DFT results

* bare W(110), MoOF4 adsorbed on a full inhibitor layer of bis(dimethylamino)dimethylsilane (bound by SiMe2(NMe2)2 → SiC4H12N* + C2H6N*; 1.3 per nm²), less one molecule per cell,, 1.48 nm² cell: r2SCAN+rVV10 d$_{min}$(O_molecule–W_surface) 2.01 Å, d$_{min}$(Mo_molecule–W_surface) 2.66 Å, precursor Mo height relative to the top of the undisturbed layer (highest heavy atom) -1.5 Å, net Bader charge on the adsorbed molecule -1.89 e